With DFT-r2SCAN, we obtain for IrTaO₄ (No. 113) a shear modulus of 91 GPa and an elastic modulus of 245 GPa.

With DFT-HSE06, we obtain for CuMgBeAlS₄ (No. 7) a calculated min. direct gap of 4.04 eV.

With r2SCAN+U, we obtain for Ba₃Sr₃Cu₆Mn₄O₈S₆ (No. 1) a heat of formation of -1.75 eV/atom.

Calculations on a FeIr₂Be(210) slab (No. 225) with DFT-r2SCAN yield a workfunction of 4.57 eV.

Calculations on the (112) surface of Ba2Cu3Ag (Imm2) with DFT-r2SCAN yield a specific surface energy of 0.56 J/m².

Calculations on the (11-20) surface of AsS3 (R-3c) with r2SCAN+rVV10 yield a specific surface energy of 0.15 J/m².

Calculations on Pr10Ge6O27 (P1) with DFT-r2SCAN yield a heat of formation of -2.98 eV/atom.

With DFT-r2SCAN, we obtain for a neutral O vacancy in PtTi7O16 (P-42m) a total magnetic moment change ΔM upon vacancy formation of 0.00 μ_B.

Calculations on a NiAs-type rhodium monotelluride(101̄1) slab with DFT-r2SCAN yield a specific surface energy of 0.42 J/m².

With r2SCAN+rVV10 with the RPA's correction, we obtain for a neutral Se monovacancy in KInSe (No. 63) a RPA-corrected selenium vacancy formation energy of 3.20 eV.

Calculations on the (010) surface of Ga7BN8 (Cm) with DFT-r2SCAN yield a specific surface energy of 2.28 J/m².

With DFT-HSE06, we obtain for GaAl3O6 (Ia-3) a heat of formation of -2.80 eV/atom.

With DFT-r2SCAN, we obtain for Y₅Hf₃N₈ (No. 123) a volume of 13.3 Å³ per atom.

With DFT-r2SCAN, we obtain for Cs₅Cd₄As₂Te₂Br₃ (No. 123) a D_calc of 5.00 g/cm^3, a formation energy ΔEcp relative to the most competing phases of 2 meV/atom and a cohesive energy of 2.53 eV/atom.

With DFT-r2SCAN, we obtain for Fe2HfAl (Fm-3m) a K0 of 122 GPa.

With r2SCAN+rVV10, we obtain for Ba7Ta6O21 (R-3m) a shear modulus of 79 GPa and an elastic modulus of 202 GPa.